Computed values

We ran r2SCAN meta-GGA on monoclinic HfO2, space group P21/c, doped with aluminum (6.25% of cation sites) and containing 1.56% compensating oxygen vacancies (clamped to the polar phase's (001) plane at -1% biaxial strain, in its own lowest orientation, one quasi-random Hf30Al2O63 cell) (remark: not checked against measurements) and found that its orientationally averaged static dielectric constant, clamped cell is 17.1, its static κ normal to the film at fixed strain, long axis out-of-plane, 2-fold axis in-plane is 14.9, its mean high-frequency relative permittivity is 4.48, its smallest principal component of the clamped static dielectric tensor is 14.4, its intermediate principal value of the clamped static dielectric tensor is 18.0 and its ε_max^S (static, largest principal value) is 18.8. When (La, Al) co-doped Ruddlesden-Popper Sr4Ti3O10 (1 La on Sr sites and 1 Al on Ti sites per 2 formula units) (lowest arrangement found, stress-free, space group C2, the ideal Ruddlesden-Popper cell's axes a ≤ b, single domain at 0 K and fixed strain) is calculated with DFT (PBEsol) (remark: the same calculation in r2SCAN+rVV10 missed its lab check; a very soft mode makes the permittivity uncertain along one axis; functionals disagree over twofold along one direction; the soft mode is very sensitive to the pseudopotentials; its symmetry isn't settled), the mean zero-frequency dielectric permittivity ε(0) is 263, the static dielectric constant along a is 620, the b-axis static k value is 135 and the c-axis static κ is 29.2. We ran r2SCAN+rVV10 on tetragonal (P42/nmc) ZrO2 with Be on 3.12% of the cation sites and compensating vacancies on 1.56% of the O sites (clamped to the polar phase's (001) plane at +2% biaxial strain, in its own lowest orientation, one quasi-random Zr31BeO63 cell) (remark: this method missed its lab check; the tetragonal cell is distorted, and is tetragonal only on average) and found that its orientationally averaged static dielectric constant, clamped cell is 29.7, its out-of-plane static dielectric constant (constant strain, c axis in plane) is 33.3, its smallest principal component of the clamped static dielectric tensor is 17.7, its intermediate principal value of the clamped static dielectric tensor is 32.2 and its ε_max^S (static, largest principal value) is 39.3. We ran r2SCAN+rVV10 on aluminum-doped Hf0.5Zr0.5O2 in the polar Pca2_1 phase, Al on 6.25% of cation sites with compensating V_O on 1.56% of O sites ((001) film at -1% biaxial strain, one quasi-random Hf15Zr15Al2O63 cell) (remark: not checked against measurements) and found that its orientationally averaged static dielectric constant, clamped cell is 24.5, its clamped out-of-plane dielectric constant of the film (static) is 29.4, its mean high-frequency relative permittivity is 4.80, its ε_11^S (static, a = long axis) is 20.0, its clamped static relative permittivity along b is 24.0 and its polar-axis (c) static dielectric constant, strain-clamped is 29.4. When (La, Al) co-substituted perovskite SrTiO3 (1 La on Sr sites and 1 Al on Ti sites per 4 formula units) (lowest arrangement found, (001) film at +2% biaxial strain, space group P1, pseudocubic axes a ≤ b, single domain at 0 K and fixed strain) is calculated with DFT (PBEsol) (remark: the same calculation in r2SCAN+rVV10 missed its lab check; a very soft mode makes the permittivity uncertain normal to the film; functionals disagree on how polar it is; for one orientation of the dopants; the cell is polar, so this may be a frozen ferroelectric's response; omits the quantum motion that keeps real SrTiO3 non-polar), the mean zero-frequency dielectric permittivity ε(0) is 98.4, the out-of-plane ε(0) is 55.5, the static dielectric constant along a is 118, the b-axis static k value is 122 and the c-axis static κ is 55.5. When the perovskite modification of SrHfO3 ((001) film at -3% biaxial strain, space group I4/mcm, pseudocubic axes a ≤ b, single domain at 0 K and fixed strain) is calculated with DFT-LDA (remark: not checked against measurements; its symmetry isn't settled), the mean zero-frequency dielectric permittivity ε(0) is 26.3, the out-of-plane ε(0) is 28.6, the static dielectric constant along a is 25.2, the b-axis static k value is 25.2 and the c-axis static κ is 28.6. We ran r2SCAN+rVV10 on charge-compensated La-doped tetragonal Hf0.75Zr0.25O2 (P42/nmc) with La on 6.25% of cation sites and vacancies on 1.56% of O sites (stress-free, one quasi-random Hf23Zr7La2O63 cell) (remark: this method missed its lab check; the tetragonal cell is distorted, and is tetragonal only on average; the cell is held, and may deform if free; linear only in small fields; the atoms moved further after the cell was relaxed, which leaves some stress) and found that its orientationally averaged static dielectric constant, clamped cell is 46.6, its smallest principal component of the clamped static dielectric tensor is 24.2, its intermediate principal value of the clamped static dielectric tensor is 36.1 and its ε_max^S (static, largest principal value) is 79.4. When polar orthorhombic (Pca21) Hf0.5Zr0.5O2 with Ge on 6.25% of the cation sites ((001) film at -1% biaxial strain, one quasi-random Hf15Zr15Ge2O64 cell) is calculated with DFT-LDA (remark: not checked against measurements), the orientationally averaged static dielectric constant, clamped cell is 22.6, the clamped out-of-plane dielectric constant of the film (static) is 24.7, the mean high-frequency relative permittivity is 5.30, the ε_11^S (static, a = long axis) is 19.0, the clamped static relative permittivity along b is 24.2 and the polar-axis (c) static dielectric constant, strain-clamped is 24.7. When a rock-salt MgO supercell with 4 of its 16 Mg atoms replaced by Sr (one quasi-random cell, stress-free, space group Cm, pseudocubic axes a ≤ b ≤ c, single domain at 0 K and fixed strain) is calculated with DFT-LDA (remark: the same calculation in r2SCAN+rVV10 missed its lab check; a very soft mode makes the permittivity uncertain along one axis; the cell is polar, so this may be a frozen ferroelectric's response; r2SCAN+rVV10 misses the rise in permittivity seen in real (Be,Mg)O films), the mean zero-frequency dielectric permittivity ε(0) is 76.5, the static dielectric constant along a is 95.3, the b-axis static k value is 95.3 and the c-axis static κ is 38.9. We ran r2SCAN+rVV10 on polar orthorhombic (Pca21) ZrO2 with Ge on 6.25% of the cation sites ((111) film at +1% biaxial strain, one quasi-random Zr30Ge2O64 cell) (remark: not checked against measurements) and found that its orientationally averaged static dielectric constant, clamped cell is 27.9, its clamped out-of-plane dielectric constant of the film (static) is 28.7, its mean high-frequency relative permittivity is 4.99, its ε_11^S (static, a = long axis) is 20.6, its clamped static relative permittivity along b is 30.6 and its polar-axis (c) static dielectric constant, strain-clamped is 32.5. When a rock-salt MgO supercell with 4 of its 16 Mg atoms replaced by Ba (one quasi-random cell, stress-free, space group P1, pseudocubic axes a ≤ b ≤ c, single domain at 0 K and fixed strain) is calculated with DFT (PBEsol) (remark: the same calculation in r2SCAN+rVV10 missed its lab check; the rock-salt cell is probably only metastable; the rock-salt cell is partly reconstructed; r2SCAN+rVV10 misses the rise in permittivity seen in real (Be,Mg)O films), the mean zero-frequency dielectric permittivity ε(0) is 15.7, the static dielectric constant along a is 17.1, the b-axis static k value is 13.8 and the c-axis static κ is 16.2. When charge-compensated Er-doped tetragonal Hf0.5Zr0.5O2 (P42/nmc) with Er on 6.25% of cation sites and vacancies on 1.56% of O sites (clamped to the polar phase's (111) plane at -2% biaxial strain, in its own lowest orientation, one quasi-random Hf15Zr15Er2O63 cell) is calculated with r2SCAN meta-GGA (remark: the same calculation in r2SCAN+rVV10 missed its lab check; the tetragonal cell is distorted, and is tetragonal only on average), the orientationally averaged static dielectric constant, clamped cell is 34.8, the out-of-plane static permittivity at fixed strain, fourfold axis about 55° from the film normal is 36.6, the smallest principal component of the clamped static dielectric tensor is 19.5, the intermediate principal value of the clamped static dielectric tensor is 41.0 and the ε_max^S (static, largest principal value) is 43.7. When monoclinic Hf0.25Zr0.75O2 (P21/c) (stress-free, one quasi-random Zr24Hf8O64 cell) is calculated with DFT-LDA, the orientationally averaged static dielectric constant, clamped cell is 19.0, the smallest principal component of the clamped static dielectric tensor is 15.5, the intermediate principal value of the clamped static dielectric tensor is 19.7 and the ε_max^S (static, largest principal value) is 21.7. When P21/c HfO2 co-doped with 6.25% Gd on the cation sublattice and 3.12% F on the anion sublattice (stress-free, one quasi-random Hf30Gd2O62F2 cell) is calculated with r2SCAN+rVV10, the orientationally averaged static dielectric constant, clamped cell is 17.1, the smallest principal component of the clamped static dielectric tensor is 14.4, the intermediate principal value of the clamped static dielectric tensor is 17.8 and the ε_max^S (static, largest principal value) is 19.3. When monoclinic Hf0.5Zr0.5O2, space group P21/c, doped with gadolinium (6.25% of cation sites) and containing 1.56% compensating oxygen vacancies (clamped to the polar phase's (111) plane at +2% biaxial strain, in its own lowest orientation, one quasi-random Hf15Zr15Gd2O63 cell) is calculated with r2SCAN+rVV10 (remark: not checked against measurements), the orientationally averaged static dielectric constant, clamped cell is 19.4, the static κ normal to the film at fixed strain, with the long axis about 55° and the 2-fold axis about 55° off the film normal and the normal in the obtuse angle is 19.9, the mean high-frequency relative permittivity is 4.80, the smallest principal component of the clamped static dielectric tensor is 16.7, the intermediate principal value of the clamped static dielectric tensor is 20.5 and the ε_max^S (static, largest principal value) is 21.0. When the perovskite modification of CaZrO3 ((110) film at 0% biaxial strain, space group P-1, pseudocubic axes a ≤ b, single domain at 0 K and fixed strain) is calculated with r2SCAN+rVV10 with PBEsol's Born charges and ε∞ (remark: not checked against measurements), the mean zero-frequency dielectric permittivity ε(0) is 38.5, the out-of-plane ε(0) is 44.1, the static dielectric constant along a is 56.4, the b-axis static k value is 29.8 and the c-axis static κ is 29.3.